orthorhombic SrCuScTe₃ [#63]; HSE; magnetization M: 0.00 μ_B/atom
Ti2Ni [Fd-3m]; r²SCAN (remark: the magnetic order is undecided); magnetization M: 0.09 μ_B/atom
Sc2Pt [Pnma]; r²SCAN; magnetization M: 0.00 μ_B/atom
Nd5Bi4Te [I4/m]; r2SCAN+rVV10 (remark: 4f moments left out); magnetization M: 0.00 μ_B/atom
wurtzite-derived zinc silicon nitride; HSE; magnetization M: 0.00 μ_B/atom
trigonal Zn₂TaN₃ [#157]; HSE; magnetization M: 0.00 μ_B/atom
tetragonal dihafnium silicide [#140]; optB86b-vdW; magnetization M: 0.00 μ_B/atom
orthorhombic Ni₆SiAs [#63]; r²SCAN; magnetization M: 0.00 μ_B/atom
A15 Zr₃Hg; r²SCAN; magnetization M: 0.00 μ_B/atom
orthorhombic lithium metasilicate [#36]; r²SCAN; magnetization M: 0.00 μ_B/atom
rhombohedral PbGa₃O₆ [#148]; r²SCAN; magnetization M: 0.00 μ_B/atom
rhombohedral silicon oxide phosphate [#148]; r2SCAN+rVV10; magnetization M: 0.00 μ_B/atom
rhombohedral Sm₂Cr₂Fe₁₅ [#166]; r²SCAN (remark: 4f moments left out); magnetization M: 1.90 μ_B/atom
orthorhombic ordered Mg₀.₇₅Zn₀.₂₅Se [#31]; r2SCAN+rVV10; magnetization M: 0.00 μ_B/atom
In2V2O7 [C2/m]; r2SCAN+U+rVV10 (remark: the magnetic order is undecided); magnetization M: 0.18 μ_B/atom
Sc3Te3Se [I4132]; r²SCAN; magnetization M: 0.00 μ_B/atom
cubic GaNb₃N₄ [#221]; r²SCAN; magnetization M: 0.00 μ_B/atom
tetragonal Cs₃Sn₂I₇ [#139]; PBE0; magnetization M: 0.00 μ_B/atom
orthorhombic Tm₂FeCo₂ [#71]; r²SCAN (remark: 4f moments left out); magnetization M: 0.00 μ_B/atom
monoclinic WSi₂O₆ [#15]; r2SCAN+U (remark: the magnetic order is undecided); magnetization M: 0.22 μ_B/atom
RbLiBeTe2 [Cmme]; r2SCAN+rVV10; magnetization M: 0.00 μ_B/atom
Sr2CuTeO6 [I4/m]; r2SCAN+U; magnetization M: 0.00 μ_B/atom
tetragonal In₂GeS [#122]; HSE; magnetization M: 0.00 μ_B/atom
NaBaSn2 [Amm2]; r2SCAN+rVV10; magnetization M: 0.00 μ_B/atom